formula	space group	system	functional	result
(001)-oriented CaMgGe surface	Pnma	terminated by Ca over Ge	r²SCAN	shift of the outer Ca atoms toward the vacuum, relative to the slab midplane -0.04 Å
(010)-oriented ordered Hf0.25Ti0.75O2 surface	P-1	terminated by O over O, O, O and Hf	r²SCAN	shift of the outer O atoms toward the vacuum, relative to the slab midplane -0.07 Å
Nb9MoO25	C2	(10-1) surface, ending in half a plane of O over NbO	r²SCAN+U	shift of the outer O atoms toward the vacuum, relative to the slab midplane -0.27 Å
(010)-oriented double perovskite Ca2NiWO6 surface	-	terminated by O over O	r²SCAN+U	shift of the outer O atoms toward the vacuum, relative to the slab midplane -0.09 Å
(14-50)-oriented Sc6AsO12 surface	R-3	terminated by 2 O over Sc6AsO8	r²SCAN	shift of the outer O atoms toward the vacuum, relative to the slab midplane -0.02 Å
(112)-oriented SrPdF4 surface	I4/mcm	terminated by F over 2 F	r²SCAN	shift of the outer F atoms toward the vacuum, relative to the slab midplane -0.07 Å
Sc3In	Pm-3m	(111) surface, ending in Sc3In over Sc3In	r²SCAN	shift of the outer Sc atoms toward the vacuum, relative to the slab midplane -0.03 Å; shift of the outer In atoms toward the vacuum, relative to the slab midplane -0.05 Å
NiCu3	R-3m	(10-14) surface, ending in NiCu3 over NiCu3	r²SCAN	shift of the outer Cu atoms toward the vacuum, relative to the slab midplane 0.01 Å; shift of the outer Ni atoms toward the vacuum, relative to the slab midplane -0.11 Å
wurtzite CuI	P63mc	(21-30) surface, ending in CuI over CuI	r²SCAN+rVV10	shift of the outer Cu atoms toward the vacuum, relative to the slab midplane -1.06 Å; shift of the outer I atoms toward the vacuum, relative to the slab midplane 0.38 Å
(010)-oriented PuTe3 surface	Cmcm	terminated by 2 Te over Pu	r²SCAN+rVV10	shift of the outer Te atoms toward the vacuum, relative to the slab midplane 0.01 Å
(010)-oriented CaZnO2 surface	Pna2_1	terminated by O over CaZn, O and CaZnO	r²SCAN	shift of the outer O atoms toward the vacuum, relative to the slab midplane -0.08 Å
(11-20)-oriented β-BaB2O4 surface	-	terminated by O over O and 2 Ba	r²SCAN	shift of the outer O atoms toward the vacuum, relative to the slab midplane -0.04 Å
(110)-oriented Heusler Ru2MnGa surface	Fm-3m	terminated by Ru2MnGa over Ru2MnGa	r²SCAN	shift of the outer Ru atoms toward the vacuum, relative to the slab midplane -0.10 Å; shift of the outer Ga atoms toward the vacuum, relative to the slab midplane 0.13 Å; shift of the outer Mn atoms toward the vacuum, relative to the slab midplane 0.03 Å
(11-20)-oriented Ca4RuO6 surface	R-3c	terminated by Ca2O2 over Ca	r²SCAN	shift of the outer O atoms toward the vacuum, relative to the slab midplane -0.09 Å; shift of the outer Ca atoms toward the vacuum, relative to the slab midplane -0.27 Å
(0001)-oriented Sc4N3 surface	R-3m	terminated by Sc over N	r²SCAN	shift of the outer Sc atoms toward the vacuum, relative to the slab midplane 0.01 Å
(110)-oriented anosovite-type Ta3N5 surface	-	terminated by 2 N over N	r²SCAN	shift of the outer N atoms toward the vacuum, relative to the slab midplane 0.00 Å